Calculated properties

We ran HSE06 on the (11-20) surface of Ti2Cr2CN3 (space group R-3m) (5.9 Å film) (remark: doubtful) and found that its work function is 3.77 eV.

When the (001) surface of Ni4S (space group P-421c) (7.5 Å film) is calculated with r2SCAN, the work function is 4.46 eV.

When a (101)-oriented Al1 In4 Ti5 surface (space group P4/mmm) (thickness t = 11.6 Å) is calculated with r2SCAN+SOC, the work function is 3.66 eV.

When a (101̄0)-oriented slab of As1 Hf6 Sb2 (slab thickness of about 13 Å, indexed in the ordered cell, Hf atoms nearest the surface replaced with Nb) is calculated with LDA, the work function is 4.00 eV.

When a (101)-oriented Ag1 Rh2 Sn2 surface (space group P4/mbm) (thickness t = 11.4 Å) is calculated with r2SCAN+D3(BJ)-ATM, the work function is 4.40 eV.

When a (001)-oriented slab of Ag4 Zr1 (parent-cubic {110} orientation, thickness of about 14 Å, with replacement of the outermost silver by copper) is calculated with r2SCAN, the work function is 3.68 eV.

We ran HSE12s on the (100) surface of W4Mo4Cr (space group Fmmm) (8.8 Å film) and found that its work function is 4.80 eV.

When a (112̄0)-oriented Al3 Co1 Ni2 Ru2 surface (space group R3m) (thickness t = 10.2 Å) is calculated with r2SCAN+rVV10, the work function is 4.91 eV.

We ran r2SCAN on a (001)-oriented Al1 Ca1 Ga2 In1 Ir1 surface (space group Pmma) (thickness t = 21.3 Å) and found that its work function is 3.19 eV.

We ran HSE06 on a (110) film of Ca5ZnIn4 (about 8 Å thick, with Cd for the outermost In) and found that its work function is 3.23 eV.

We ran PBEsol on a (110)-oriented C1 N2 Nb3 surface (space group P2₁) (thickness t = 8.8 Å) and found that its work function is 3.82 eV.

When a (100) film of Ta2NbAl2 (about 14 Å thick (on the ordered crystal's own axes), with Zn for the outermost Al) is calculated with HSE06, the work function is 4.26 eV.

When a (100)-oriented Nb2 S1 surface (space group C2/m) (thickness t = 13.6 Å) is calculated with HSE06, the work function is 3.95 eV.

We ran HISS on the (10-10) surface of HfZrSn (space group P-62m) (20.0 Å film) and found that its work function is 3.86 eV.

When a (110)-oriented Ru1 Ta8 surface (space group I4/mmm) (thickness t = 20.7 Å) is calculated with r2SCAN+SOC, the work function is 4.88 eV.

When a (111)-oriented Ge3 U1 surface (space group Pm3̄m) (thickness t = 9.6 Å) is calculated with mBEEF, the work function is 4.21 eV.